Formula  System  Functional  Result
third transition state in the aqueous oxidation of the Ga-As bond of Ga(OH)2(H2O)-AsH2 (a cluster model of GaAs) by H2O2  3 further explicit waters, etchant at 1 mol/L, multistep oxidation; at this point: Ga-O forms and Ga-As breaks  B3LYP-D4/C-PCM  Ga–As_LG distance (LG: leaving group) 2.553 Å; magnitude of the imaginary wavenumber 57 cm^-1; r(Ga–O, forming) 3.028 Å; ∠(forming bond, bond to LG) 175 °
the first intermediate in the aqueous cleavage of the Ga-As bond of Ga(OH)2(H2O)-AsH2 (a cluster model of GaAs) by HF  3 further explicit waters, etchant at 1 mol/L, a path on which the metal first binds the new group; at this point: with the bond whole and a new group other than water on the metal  B3LYP-D4/C-PCM  Ga–As_LG distance (LG: leaving group) 2.421 Å; new Ga–F bond length 1.845 Å; entering group–reaction centre–leaving group bond angle 120 °
Int2 (Ga(OH)2(H2O)-AsH2 + H2SO4, Ga–As cleavage, GaAs cluster model, aq.)  3 further explicit waters, etchant at 1 mol/L, its parts already together, a path on which the metal first binds the new group; at this point: with the bond whole and a new group other than water on the metal  B3LYP-D4/C-PCM  Ga–As_LG distance (LG: leaving group) 2.591 Å
second intermediate in the aqueous oxidation of the Ga-As bond of Ga(OH)2(H2O)-AsH2 (a cluster model of GaAs) by H2O2  3 further explicit waters, etchant at 1 mol/L, multistep oxidation; at this point: with the bond whole and no new group other than water on the metal after the oxidant has split  B3LYP-D4/C-PCM  Ga–As_LG distance (LG: leaving group) 2.518 Å
the first transition state in the aqueous cleavage of the Ga-As bond of Ga(OH)2(H2O)-AsH2 (a cluster model of GaAs) by acid hydrolysis with H3O⁺  2 further explicit waters, etchant at 1 mol/L, hydrolysis; at this point: 3 H transfers  B3LYP-D4/C-PCM  Ga–As_LG distance (LG: leaving group) 2.425 Å; magnitude of the imaginary wavenumber 1050 cm^-1
the first transition state in the aqueous cleavage of the Ga-As bond of Ga(OH)2(H2O)-AsH2 (a cluster model of GaAs) by H3PO4  2 further explicit waters, etchant at 1 mol/L, a path on which the metal first binds the new group; at this point: Ga-O forms  B3LYP-D4/C-PCM  Ga–As_LG distance (LG: leaving group) 2.410 Å; magnitude of the imaginary wavenumber 68 cm^-1; r(Ga–O, forming) 2.858 Å; ∠(forming bond, bond to LG) 88 °